We ran LAK ΔSCF on r2SCAN geometries on a Zn atom (with a share of the trapped electrons; neighbours O at 1.99, 1.99 and 2.17 Å; nearest metal Ga at 2.43 Å; 4.09 Å from the defect) at interstitial H (charge -1; as a hydroxyl; nearest metals In at 2.5 Å, Ga at 2.6 Å, Ga at 2.7 Å, In at 2.8 Å and Ga at 2.9 Å) in amorphous InGaZnO4 (remark: not checked against measurements; a learned potential made the glass; metals trap two of the electrons, and in HSE06 such forms are almost never as stable as charge +1; without the cell's charged background, about 0.2 eV higher per unit of positive charge) and found that its core-level Zn 2p binding-energy shift (relative to its element's mean in the defect-free film) is 0.10 eV.

We ran r2SCAN + Boltzmann transport with a constant relaxation time on Nb₃Se₄ (space group P6₃/m) (r2SCAN structure) (remark: this method missed its lab check on Hall coefficients for a constant mean free path; the mean Hall coefficient's sign depends on the scattering that is assumed; so anisotropic that a polycrystal's value can lie far from the mean) and found that its ordinary weak-field Hall coefficient at 295 K (negative if electron-like) (field along a) is -12.9 ×10⁻¹⁰ m³/C, its ordinary weak-field Hall coefficient at 295 K (negative if electron-like) (field along c) is 37.3 ×10⁻¹⁰ m³/C and its ordinary weak-field Hall coefficient at 295 K (negative if electron-like) (averaged over directions) is 3.81 ×10⁻¹⁰ m³/C.